Calculated properties

## NdKO$_2$ [R$\bar{3}$m], +1% equibiaxial strain in (10$\bar{1}$0)
MACE-MPA-0 (machine-learned potential) results
energy relative to the unstrained cell: 1.641 meV/atom
mean in-plane stress, positive in tension: 1.408 GPa